Simulation summary

cadmium mercury zinc sulfide (CdHgZn₂S₄) in #156, P3m1-ordered, unlike-pair fraction 40%; SevenNet-l3i5 (machine-learned potential); volume: 23.3 Å³ per atom